Computed values

- Dy5Ho3N8 [R-3m]: r²SCAN electron effective mass m* 0.18 m_e
- AgAsSe3F6 [C2/m]: r2SCAN+rVV10 electron effective mass m* 1.60 m_e
- Ra3In2O5Br2 [I4/mmm]: r²SCAN electron effective mass m* 0.27 m_e
- Cu2In2Te3S [C2]: r2SCAN+rVV10 electron effective mass m* 0.08 m_e
- PtSnF6 [C2/m]: r2SCAN+rVV10 electron effective mass m* 2.40 m_e
- Cs2SnAsH [P21/m]: r2SCAN+rVV10 electron effective mass m* 0.28 m_e
- LaSe2I2 [P-1]: r2SCAN+rVV10 electron effective mass m* 5.40 m_e
- TlSc(SO4)2 [P-3m1]: r²SCAN electron effective mass m* 1.60 m_e
- FrZnF4 [I4/mcm]: r²SCAN electron effective mass m* 2.20 m_e
- BaAg2Hg2O4 [P4/nbm]: r²SCAN electron effective mass m* 0.34 m_e
- Cs2(NO2)(NO3) [Ima2]: r²SCAN electron effective mass m* 11.00 m_e
- K2CdPb [Cmcm]: r²SCAN electron effective mass m* 0.49 m_e
- GdLuCu2O2S2 [P4mm]: r²SCAN electron effective mass m* 0.35 m_e
- YOI [P4/nmm]: r2SCAN+rVV10 electron effective mass m* 1.80 m_e
- Cs2TlCl5 [Pnma]: r2SCAN+rVV10 electron effective mass m* 0.93 m_e
- C7H5ClN2O [P21/c]: r2SCAN+rVV10 electron effective mass m* 6.50 m_e
- RbCdRhCl6 [P312]: r2SCAN+rVV10 electron effective mass m* 8.00 m_e
- Na2C2O4 [P21/c]: r²SCAN electron effective mass m* 3.00 m_e
- Cs2YGaI6 [Fm-3m]: r2SCAN+rVV10 electron effective mass m* 1.00 m_e
- NaAs4O6At [P6/mmm]: r2SCAN+rVV10 electron effective mass m* 0.47 m_e
- β-Ca2SiO4 [P21/c]: r²SCAN electron effective mass m* 0.54 m_e
- YHfCoAs2 [P63mc]: r²SCAN electron effective mass m* 0.54 m_e
- Rb2Er2ZrS6 [C2/m]: r2SCAN+rVV10 electron effective mass m* 0.77 m_e
- ZnSnP2O7 [P-1]: r²SCAN electron effective mass m* 2.50 m_e
- KTlCu2Cl6 [R-3]: r2SCAN+rVV10 electron effective mass m* 0.38 m_e
- CaPbTeO6 [P312]: r²SCAN electron effective mass m* 0.44 m_e
- Fr2PbCl4 [I4/mmm]: r2SCAN+rVV10 electron effective mass m* 0.41 m_e
- La4FeGa3O12 [P-1]: r2SCAN+U electron effective mass m* 17.00 m_e
- KBa2TcO6 [P21/c]: r²SCAN electron effective mass m* 1.50 m_e
- GdMoO4F [P21/c]: r²SCAN electron effective mass m* 4.20 m_e
- AgTi2(AsO4)3 [R-3c]: r²SCAN electron effective mass m* 4.80 m_e
- Ba2ErNbO6 [Fm-3m]: r²SCAN electron effective mass m* 0.77 m_e